First-principles data

| Compound | Space group | Functional | Unscreened plasma energy of free electrons [eV] | Least unscreened plasma energy over polarisations [eV] | Lowest plasmon [eV] | Sunlight absorbed by an opaque piece [%] | Daylight through a 10 nm film [%] | Width of hyperbolic range [eV] |
|---|---|---|---|---|---|---|---|---|
| Y3PtAu2In3 | P-62m | r²SCAN | 3.76 | 2.60 | 12.94 | 46 | 25 | 0.19 |